Computed values

Formula; Case; Theory; Remark; Result
NH(ads) on tetragonal MoSi2(112), Si termination; surface cell area 1.24 nm²; r2SCAN+rVV10//rev-vdW-DF2; "not checked against measurements; the surface itself rearranges; at best metastable in rev-vdW-DF2; a forced packing, past saturation"; "mean energy of formation per adsorbate from NH3(g) and H2(g) at 17.7 per nm² 0.07 eV; mean energy of formation per adsorbate from NH3(g) and H2(g) at 19.4 per nm² 0.37 eV"
surface-bound CN on the (110) facet of molybdenum; surface cell area 1.12 nm²; rev-vdW-DF2; -; "mean formation energy per adsorbate at 6.2 per nm², referenced to CH4(g), NH3(g) and H2(g) 0.73 eV; mean formation energy per adsorbate at 7.1 per nm², referenced to CH4(g), NH3(g) and H2(g) 0.79 eV"
layer of adsorbed N(CH3)2 on Si/Ti-terminated C54-phase TiSi2(131) (lattice parameters a < b < c); surface cell area 1.11 nm²; rev-vdW-DF2; "not checked against measurements; the surface itself rearranges; a forced packing, past saturation"; mean formation energy per adsorbate at 7.2 per nm², referenced to CH4(g), NH3(g) and H2(g) 2.23 eV